Computed values

crystal & space group & theory & B$_{0}$ [GPa] \\
\hline
ordered Cd$_{0.2}$Hg$_{0.8}$S & #8 & PBEsol & 61 \\